compound & symmetry & case & theory & remark & result \\
\hline
amorphous InZnO_x (In/Zn = 1/2) & - & O atom (neighbours Zn at 1.95 Å (which has 4 O), Zn at 1.98 Å (4 O), In at 2.09 Å (5 O), In at 2.21 Å (5 O)), defect-free, quenched sample 3, 1 eV broadening, energy scale calibrated to ZnO's measured peak & LAK with a full core hole on r²SCAN geometries & such values missed their lab check; a learned potential made the glass & photon energy at which the O K-edge absorption cross section first reaches 0.25 Mb 531.77 eV; O K-edge XAS centroid (528–548 eV) 538.69 eV; E_peak (O K-edge XAS, peak 1 of 4) 533.2 eV; position of the 2nd of 4 oxygen K-edge absorption peaks 535.9 eV; energy of the 3rd of 4 absorption maxima at the oxygen K edge 537.6 eV; O K-edge XANES peak energy (peak 4 of 4) 545.9 eV \\
RuCl2(CO)* fragmentation step giving RuCl2* + CO* on a RuAl(110) slab with an Al/Ru mixed termination & - & - & optB88-vdW//rev-vdW-DF2 & the same calculation in rev-vdW-DF2 missed its lab check; the saddle has no imaginary mode on a rigid slab; the saddle is mainly another motion than the bond's breaking & forward activation barrier from the adsorbed reactant 0.33 eV \\
m-hafnia & - & W-Sr pair (W(Hf)–Sr(Hf)), charge -1, spin 1/2, about C1 symmetry, nucleus: O with 1 W at 1.95 Å and 2 Hf at 2.14 to 2.16 Å, 1.95 Å from the atom with the most spin & HSE & - & ¹⁷O A_iso 2.60 MHz; anisotropic ¹⁷O hyperfine coupling constant b (A∥ = a + 2b) -5.59 MHz; ¹⁷O nuclear quadrupole coupling e²Qq/h -2.96 MHz; EFG asymmetry (Vxx − Vyy)/Vzz 0.80; Voronoi atomic spin population ρ 0.037 electrons; p-orbital spin population in the atom's PAW sphere 0.009 electrons \\
N at the Σ5 (001) twist grain boundary in fcc Ir & - & interstitial, 1.35 solute atoms per nm² & LAK + Landauer transport & the same calculation in r2SCAN missed its lab check on pure metals' clean boundaries; may not be converged & solute contribution to the specific grain boundary resistance -0.005 fΩ m²; Sharvin-corrected specific resistance 0.618 fΩ m²; mean probability of electron backscattering at the interface 55.2 %; area-normalised Landauer conductance, G/A 0.8927 ×10¹⁵ S/m² \\
α-cristobalite SiO2(101) with 4.9 Q3 silanols (single Si-OH) per nm² & - & reaction O-VO(OiPr)2* + H2O → O-V(OH)2(OiPr)2* (addition across a double bond; following O-H* + VO(OiPr)3 → O-VO(OiPr)2* + iPrOH; the grafted V is bonded to one O of the surface), 1.63 nm² cell & transition-state theory on RPBE//r²SCAN+rVV10 & not checked against measurements; a higher saddle may lie on the way & log10 of the rate coefficient in s⁻¹ for crossing the barrier out of the adsorbed state at 300 °C 0.6; log10 of the rate coefficient in s⁻¹ for crossing the barrier out of the adsorbed state at 400 °C 2.2 \\
C & Fd-3m & interstitial Li, neutral, 1 unpaired electron, 1e20 defects/cm³ & HSE06 (partly with r²SCAN force constants) + T-matrix and Boltzmann transport & the same calculation in r2SCAN missed its lab check; leaves out scattering by the defect's spin or reorientation; from a small supercell, whose images affect the defect strongly & lattice thermal conductivity at room temperature with defect scattering from force-constant changes only (defect mass neglected) 1230 W/mK \\
rutile titania & - & substitutional Mo on the Ti site (Mo(Ti)), charge +1, spin 1/2, about Cs symmetry, nucleus: Ti with 6 O at 1.93 to 2.01 Å, 3.61 Å from the atom with the most spin, mean of 2 alike & DD-PBE0 on HSE06 geometries & not checked against measurements; its structure isn't quite that of the measured centre & ⁴⁷Ti quadrupolar coupling constant -17.9 MHz \\
Mo2C (dimolybdenum carbide) & Pbcn & interstitial O diffusion, in the fastest direction, along [001], under 1 bar each of H2O and H2, as if the solution stayed dilute and no compound formed & PBEsol + harmonic transition-state theory on rescaled r²SCAN geometries and vibrations & not checked against measurements; the lowest interstitial has a host atom off its site, which may take a high barrier to reach; in the undisturbed crystal it would dissolve less, bind to vacancies more strongly and perhaps move faster; reaching this path from the most stable site may cost more & common logarithm of the permeability coefficient in atoms per metre per second at 100 °C -20.1; common logarithm of the permeability coefficient in atoms per metre per second at 400 °C -2.3; common logarithm of the permeability coefficient in atoms per metre per second at 800 °C 6.1 \\
HCHO adsorbed on the Mo(110) surface precovered with 3.6 × 10^14 PF3/cm² & - & 1.12 nm² cell & rev-vdW-DF2 & this method missed its lab check on clean surfaces & adsorption energy E_ads (negative = bound) -2.46 eV; shift in adsorption energy vs. the clean surface (positive if weaker) -0.07 eV \\
gas-phase oxidative addition MoHCp(CO)2 + CH4 → MoH2(CH3)Cp(CO)2 & - & - & ωB97X-D3(BJ) & - & Mo Hirshfeld charge (first reactant) 0.36 e; r(C-H) for the reacting bond of reactant 2 1.10 Å; second-reactant Mayer bond order for the C–H bond that undergoes reaction 1.00; Hirshfeld charge at the C center of the second reactant -0.17 e \\
amorphous InZnO_x (In/Zn = 1/5) & - & O atom (bonded to 1 In and 3 Zn; 3.07 Å from the defect) at an O vacancy (charge 0; the missing O was bonded to 2 In and 2 Zn; nearest metals In at 1.7 Å, Zn at 1.9 Å, Zn at 2.1 Å, In at 2.9 Å and Zn at 3.2 Å) & LAK on r²SCAN geometries & such values missed their lab check; a learned potential made the glass; it may ionize in a larger cell & ¹⁷O quadrupole coupling constant (C_Q) -1.49 MHz \\
InAlP2 (P-4m2) at a substitutional Mg doping level of 1.4×10²¹/cm³ (12.5% of In positions) & - & ordered alloy, periodic array of neutral dopants, at the undoped r2SCAN lattice, no spin-orbit coupling & HSE06 on r²SCAN geometries & not checked against measurements & hole–dopant scattering potential (rms matrix element × cell volume) for states 0.78 Å⁻¹ apart and 0.21 eV from the band edge 28 eV Å³ \\